Computed values

Sr6SnO8 (space group Fm-3m) | PBEsol | εs 13.5
tin(IV) oxide (space group Pbca) | r2SCAN | εs 16.0 [experimental value: SnO2 (P42/mnm): static permittivity 9 (ceramic)]